Calculations on B on S's site in 1T-HfS2 (P-3m1) with hybrid DFT (HSE06) yield a nearest-neighbour distance dNN of B (neighbour: Hf), charge -2 of 2.23 Å and a boron displacement from the lattice site in the -2 charge state of 0.26 Å.